PBE run on Ba₂InNbO₆ (space group P4/mmm, no. 123), biaxially strained by +1% in the (001) plane finished: strain energy per atom = 2.323 meV atom⁻¹, ⟨σ_∥⟩ (tension positive) = 2.755 GPa
PBE run on Cs2FeCdC6N6 (space group Fm-3m), +1.2% biaxial strain in the (001) plane finished: strain energy per atom = 1.361 meV atom⁻¹, ⟨σ_∥⟩ (tension positive) = 0.975 GPa
PET-OMat-S (machine-learned potential) run on ordered PbS₀.₂Te₀.₈ (space group I4/mmm, no. 139), (001) in-plane biaxial strain of +1.5%, no out-of-plane cell relaxation finished: strain energy per atom = 4.668 meV atom⁻¹, ⟨σ_∥⟩ (tension positive) = 1.409 GPa
PBE run on KLaO₂ (space group R-3m, no. 166), biaxially strained by +3.6% in the (10-10) plane finished: strain energy per atom = 18.51 meV atom⁻¹, ⟨σ_∥⟩ (tension positive) = 4.075 GPa